Calculated properties

RPBE on r2SCAN geometries predicts that Ca migration by the vacancy mechanism in Ta (Im-3m) (on Ta's site, paired with a vacancy of Ta) (remark: the same calculation in r2SCAN missed its lab check on differences between solutes; may not be converged with the cell's size) has an activation energy for diffusion including vacancy formation, thermal equilibrium vacancies of 2.87 eV and an activation energy for diffusion with a frozen-in vacancy concentration of -0.08 eV.
r²SCAN predicts that V migration by the vacancy mechanism in TiSi2 (Cmcm) (on Ti's site, paired with a vacancy of Ti, axes a < c < b, rich limits set by the pure elements or spontaneous vacancies, ignoring other compounds) (remark: this method missed its lab check; an upper bound; diffusion in real samples may be far faster) has an activation energy of diffusion with equilibrium vacancies, Ti-rich of 7.54 eV and an activation energy of diffusion with equilibrium vacancies, Si-rich of 6.12 eV.
optB86b-vdW on r2SCAN geometries gives Ca diffusion via vacancies in tungsten (Pm3̄n, No. 223) (substitutional on the W site, paired with V_W) (remark: the same calculation in r2SCAN missed its lab check on differences between solutes) an activation energy for diffusion including vacancy formation, thermal equilibrium vacancies of 5.62 eV and an activation energy for diffusion with a frozen-in vacancy concentration of 2.01 eV.
r²SCAN predicts that Fe diffusion via vacancies in molybdenum monocarbide (P6̄m2, No. 187) (substitutional on the C site, paired with a C vacancy, chemical potentials limited by the elemental phases or spontaneous vacancy formation, competing compounds neglected) (remark: this method missed its lab check; a lower path may be missing; diffusion in real samples may be far faster) has an activation energy of diffusion with equilibrium vacancies, Mo-rich of 4.03 eV and an activation energy of diffusion with equilibrium vacancies, C-rich of 4.46 eV.
optB86b-vdW on r2SCAN geometries predicts that Sb diffusion via vacancies in hafnium carbide (Fm3̄m, No. 225) (substitutional on the C site, paired with a C vacancy, chemical potentials limited by the elemental phases or spontaneous vacancy formation, competing compounds neglected) (remark: the same calculation in r2SCAN missed its lab check; diffusion in real samples may be far faster) has an activation energy of diffusion with equilibrium vacancies, Hf-rich of 3.72 eV and an activation energy of diffusion with equilibrium vacancies, C-rich of 5.14 eV.
RPBE on r2SCAN geometries gives Hf migration by the vacancy mechanism in ZrC (Fm-3m) (on Zr's site, paired with a vacancy of Zr, rich limits set by the pure elements or spontaneous vacancies, ignoring other compounds) (remark: the same calculation in r2SCAN missed its lab check; a lower resting form isn't counted; a lower path may be missing; diffusion in real samples may be far faster) an activation energy of diffusion with equilibrium vacancies, Zr-rich of 11.29 eV and an activation energy of diffusion with equilibrium vacancies, C-rich of 10.41 eV.
PBEsol on r2SCAN geometries gives Fe diffusion via vacancies in AlN₂Ti (I4₁/amd, No. 141) (ordered compound, not a random alloy, X_N–V_N pair (X = migrating atom)) (remark: the same calculation in r2SCAN missed its lab check; a lower path may be missing; diffusion in real samples may be far faster) an Ea for diffusion, equilibrium cv, vs. N₂ of 6.06 eV.
r²SCAN gives La diffusion via vacancies in Al₃Ni₂ (P3̄m1, No. 164) (substitutional on the Al site, paired with an Al vacancy, chemical potentials limited by the elemental phases or spontaneous vacancy formation, competing compounds neglected) (remark: this method missed its lab check; diffusion in real samples may be far faster) an activation energy of diffusion with equilibrium vacancies, Ni-rich of 1.93 eV and an activation energy of diffusion with equilibrium vacancies, Al-rich of 2.99 eV.
optB86b-vdW on r2SCAN geometries gives Na diffusion via vacancies in zirconium (P6₃/mmc, No. 194) (substitutional on the Zr site, paired with V_Zr) (remark: the same calculation in r2SCAN missed its lab check on differences between solutes) an activation energy for diffusion including vacancy formation, thermal equilibrium vacancies of 2.63 eV and an activation energy for diffusion with a frozen-in vacancy concentration of 0.46 eV.
r²SCAN predicts that V migration by the vacancy mechanism in NbC (Fm-3m) (on Nb's site, paired with a vacancy of Nb, rich limits set by the pure elements or spontaneous vacancies, ignoring other compounds) (remark: this method missed its lab check; diffusion in real samples may be far faster) has an activation energy of diffusion with equilibrium vacancies, Nb-rich of 7.53 eV and an activation energy of diffusion with equilibrium vacancies, C-rich of 7.47 eV.
RPBE on r2SCAN geometries gives Cd diffusion via vacancies in N₃Nb₄ (I4/mmm, No. 139) (substitutional on the Nb site, paired with a Nb vacancy, chemical potentials limited by the elemental phases or spontaneous vacancy formation, competing compounds neglected) (remark: the same calculation in r2SCAN missed its lab check; diffusion in real samples may be far faster) an activation energy of diffusion with equilibrium vacancies, Nb-rich of 4.49 eV and an activation energy of diffusion with equilibrium vacancies, N-rich of 3.12 eV.
r²SCAN gives Ge diffusion via vacancies in rhodium aluminide (Pm3̄m, No. 221) (substitutional on the Al site, paired with an Al vacancy, chemical potentials limited by the elemental phases or spontaneous vacancy formation, competing compounds neglected) (remark: this method missed its lab check; an upper bound; diffusion in real samples may be far faster) an activation energy of diffusion with equilibrium vacancies, Rh-rich of 1.90 eV and an activation energy of diffusion with equilibrium vacancies, Al-rich of 3.69 eV.
optB86b-vdW on r2SCAN geometries gives Zr diffusion via vacancies in hafnium nitride (Fm3̄m, No. 225) (substitutional on the Hf site, paired with a Hf vacancy, chemical potentials limited by the elemental phases or spontaneous vacancy formation, competing compounds neglected) (remark: the same calculation in r2SCAN missed its lab check; diffusion in real samples may be far faster) an activation energy of diffusion with equilibrium vacancies, Hf-rich of 6.43 eV and an activation energy of diffusion with equilibrium vacancies, N-rich of 4.78 eV.
RPBE on r2SCAN geometries predicts that Mg diffusion via vacancies in AlSc (Pm3̄m, No. 221) (substitutional on the Sc site, paired with a Sc vacancy, chemical potentials limited by the elemental phases or spontaneous vacancy formation, competing compounds neglected) (remark: the same calculation in r2SCAN missed its lab check; the whole cell distorts, so it may depend on the cell's size; an upper bound; diffusion in real samples may be far faster) has an activation energy of diffusion with equilibrium vacancies, Sc-rich of 2.39 eV and an activation energy of diffusion with equilibrium vacancies, Al-rich of 1.52 eV.
PBEsol on r2SCAN geometries gives Ni diffusion via vacancies in vanadium nitride (P6̄m2, No. 187) (substitutional on the N site, paired with a N vacancy, chemical potentials limited by the elemental phases or spontaneous vacancy formation, competing compounds neglected) (remark: the same calculation in r2SCAN missed its lab check; a lower path may be missing; diffusion in real samples may be far faster) an activation energy of diffusion with equilibrium vacancies, V-rich of 3.41 eV and an activation energy of diffusion with equilibrium vacancies, N-rich of 6.16 eV.
RPBE on r2SCAN geometries gives Sn migration by the vacancy mechanism in W2C (P-31m) (on W's site, paired with a vacancy of W, rich limits set by the pure elements or spontaneous vacancies, ignoring other compounds) (remark: the same calculation in r2SCAN missed its lab check; diffusion in real samples may be far faster) an activation energy of diffusion with equilibrium vacancies, W-rich of 3.66 eV and an activation energy of diffusion with equilibrium vacancies, C-rich of 3.60 eV.